With r2SCAN with spin–orbit coupling, we obtain for Nb$_{2}$PS$_{10}$ [P2$_{1}$2$_{1}$2] a magnitude of the valence-band spin splitting of 1 meV and a spin-orbit-induced spin splitting in the conduction band of 0.00 meV.
Calculations on C11H15N5O3 [P-1] with r2SCAN with spin–orbit coupling yield a magnitude of the valence-band spin splitting of 0.00 meV, a linear spin-splitting coefficient for holes of 0.00 eV Å, a spin-orbit-induced spin splitting in the conduction band of 0.00 meV and a linear spin-splitting coefficient of the conduction band of 0.00 eV Å.
With r2SCAN with spin–orbit coupling, we obtain for Ca$_{2}$Rb$_{2}$SbP [P4mm] a magnitude of the valence-band spin splitting of 0.00 meV and a spin-orbit-induced spin splitting in the conduction band of 0.00 meV.
Calculations on SrAl$_{2}$P$_{2}$O$_{8}$F$_{2}$ [P2$_{1}$2$_{1}$2$_{1}$] with r2SCAN with spin–orbit coupling yield a magnitude of the valence-band spin splitting of 2 meV and a spin-orbit-induced spin splitting in the conduction band of 0.00 meV.
With r2SCAN with spin–orbit coupling, we obtain for GaAgBa$_{2}$Se$_{5}$ [Cmc2$_{1}$] a magnitude of the valence-band spin splitting of 0.00 meV and a spin-orbit-induced spin splitting in the conduction band of 0.00 meV.
With r2SCAN with spin–orbit coupling, we obtain for C13H15N3O2S [P-1] a magnitude of the valence-band spin splitting of 0.00 meV, a linear spin-splitting coefficient for holes of 0.00 eV Å, a spin-orbit-induced spin splitting in the conduction band of 0.00 meV and a linear spin-splitting coefficient of the conduction band of 0.00 eV Å.
With r2SCAN with spin–orbit coupling, we obtain for KZn(HPO4)(H2PO4)·H2O [P-1, #2] a magnitude of the valence-band spin splitting of 0.00 meV, a linear spin-splitting coefficient for holes of 0.00 eV Å, a spin-orbit-induced spin splitting in the conduction band of 0.00 meV and a linear spin-splitting coefficient of the conduction band of 0.00 eV Å.
Calculations on C$_{10}$H$_{18}$O$_{6}$ [P2$_{1}$/c] with r2SCAN with spin–orbit coupling yield a magnitude of the valence-band spin splitting of 0.00 meV, a linear spin-splitting coefficient for holes of 0.00 eV Å, a spin-orbit-induced spin splitting in the conduction band of 0.00 meV and a linear spin-splitting coefficient of the conduction band of 0.00 eV Å.
Calculations on SnSr$_{2}$F$_{8}$ [Cm] with r2SCAN with spin–orbit coupling yield a magnitude of the valence-band spin splitting of 2 meV and a spin-orbit-induced spin splitting in the conduction band of 0.00 meV.
With r2SCAN with spin–orbit coupling, we obtain for Th$_{2}$Li$_{3}$NaSe$_{6}$ [C2/m] a magnitude of the valence-band spin splitting of 0.00 meV, a linear spin-splitting coefficient for holes of 0.00 eV Å, a spin-orbit-induced spin splitting in the conduction band of 0.00 meV and a linear spin-splitting coefficient of the conduction band of 0.00 eV Å.
Calculations on SnCaS$_{3}$ [Pnma] with r2SCAN with spin–orbit coupling yield a magnitude of the valence-band spin splitting of 0.00 meV, a linear spin-splitting coefficient for holes of 0.00 eV Å, a spin-orbit-induced spin splitting in the conduction band of 0.00 meV and a linear spin-splitting coefficient of the conduction band of 0.00 eV Å.
With r2SCAN with spin–orbit coupling, we obtain for LaZr2F11 [Ibam] a magnitude of the valence-band spin splitting of 0.00 meV, a linear spin-splitting coefficient for holes of 0.00 eV Å, a spin-orbit-induced spin splitting in the conduction band of 0.00 meV and a linear spin-splitting coefficient of the conduction band of 0.00 eV Å.
With r2SCAN with spin–orbit coupling, we obtain for VYCa$_{2}$O$_{6}$ [P2$_{1}$/c] a magnitude of the valence-band spin splitting of 0.00 meV, a linear spin-splitting coefficient for holes of 0.00 eV Å, a spin-orbit-induced spin splitting in the conduction band of 0.00 meV and a linear spin-splitting coefficient of the conduction band of 0.00 eV Å.
With r2SCAN with spin–orbit coupling, we obtain for HgPbRb$_{2}$O$_{4}$ [C2] a magnitude of the valence-band spin splitting of 11 meV, a spin-orbit-induced spin splitting in the conduction band of 0.00 meV and a linear spin-splitting coefficient of the conduction band of 0.07 eV Å.
With r2SCAN with spin–orbit coupling, we obtain for C4H8GeO8 [P21/c] a magnitude of the valence-band spin splitting of 0.00 meV, a linear spin-splitting coefficient for holes of 0.00 eV Å, a spin-orbit-induced spin splitting in the conduction band of 0.00 meV and a linear spin-splitting coefficient of the conduction band of 0.00 eV Å.
Calculations on Ag8Te3Se [P1] with r2SCAN with spin–orbit coupling yield a magnitude of the valence-band spin splitting of 35 meV, a spin-orbit-induced spin splitting in the conduction band of 21 meV and a linear spin-splitting coefficient of the conduction band of 0.57 eV Å.
With r2SCAN with spin–orbit coupling, we obtain for Rb4I3Br [Cmmm] a magnitude of the valence-band spin splitting of 0.00 meV, a linear spin-splitting coefficient for holes of 0.00 eV Å, a spin-orbit-induced spin splitting in the conduction band of 0.00 meV and a linear spin-splitting coefficient of the conduction band of 0.00 eV Å.
Calculations on Ta3SeI3Br4 [P3m1] with r2SCAN with spin–orbit coupling yield a magnitude of the valence-band spin splitting of 34 meV, a spin-orbit-induced spin splitting in the conduction band of 16 meV and a linear spin-splitting coefficient of the conduction band of 0.11 eV Å.
Calculations on HgCs$_{3}$Br$_{5}$ [Pnma] with r2SCAN with spin–orbit coupling yield a magnitude of the valence-band spin splitting of 0.00 meV, a linear spin-splitting coefficient for holes of 0.00 eV Å, a spin-orbit-induced spin splitting in the conduction band of 0.00 meV and a linear spin-splitting coefficient of the conduction band of 0.00 eV Å.
With r2SCAN with spin–orbit coupling, we obtain for AgCaSeF [P4/nmm] a magnitude of the valence-band spin splitting of 0.00 meV, a linear spin-splitting coefficient for holes of 0.00 eV Å, a spin-orbit-induced spin splitting in the conduction band of 0.00 meV and a linear spin-splitting coefficient of the conduction band of 0.00 eV Å.
With r2SCAN with spin–orbit coupling, we obtain for BeZnS$_{2}$ [Cm] a magnitude of the valence-band spin splitting of 0.00 meV, a linear spin-splitting coefficient for holes of 0.08 eV Å and a spin-orbit-induced spin splitting in the conduction band of 0.00 meV.
Calculations on trigonal KPb$_{2}$RbSb$_{2}$ [P3m1, No. 156] with r2SCAN with spin–orbit coupling yield a magnitude of the valence-band spin splitting of 230 meV, a spin-orbit-induced spin splitting in the conduction band of 370 meV and a linear spin-splitting coefficient of the conduction band of 2.0 eV Å.
Calculations on C$_{5}$H$_{12}$MgN$_{2}$O$_{9}$ [P$\bar{1}$] with r2SCAN with spin–orbit coupling yield a magnitude of the valence-band spin splitting of 0.00 meV, a linear spin-splitting coefficient for holes of 0.00 eV Å, a spin-orbit-induced spin splitting in the conduction band of 0.00 meV and a linear spin-splitting coefficient of the conduction band of 0.00 eV Å.
Calculations on HgRbIF$_{2}$ [P2$_{1}$/m] with r2SCAN with spin–orbit coupling yield a magnitude of the valence-band spin splitting of 0.00 meV, a linear spin-splitting coefficient for holes of 0.00 eV Å, a spin-orbit-induced spin splitting in the conduction band of 0.00 meV and a linear spin-splitting coefficient of the conduction band of 0.00 eV Å.